According to DFT (PBEsol), Ni4Ti4GeSi3 (Pm, no. 6) (under uniaxial strain of +0.5% in the [100] direction) has a mean density of states in a window of roughly ±0.4 eV centred on E_F of 0.535 states/eV per atom, a strain energy of 0.206 meV atom⁻¹ and an applied uniaxial stress (σ > 0 for tension) of 1.124 GPa.
At the DFT-LDA level, Ga2ScY3Se6 (Cm, no. 8) (biaxially strained by +1.6% in the (100) plane) shows a mean density of states in a window of roughly ±0.4 eV centred on E_F of 0.494 states/eV per atom.
At the v2-sregTM level, CrTi3N2 (Imma, no. 74) shows a mean density of states in a window of roughly ±0.4 eV centred on E_F of 0.657 states/eV per atom, a spin polarisation of the electronic states near the Fermi level of 17.69 % and a highest spin moment of any atom of 1.419 μB.
According to DFT-LDA, BiCu2BSe4 (Ama2, no. 40) has a mean density of states in a window of roughly ±0.4 eV centred on E_F of 0.178 states/eV per atom.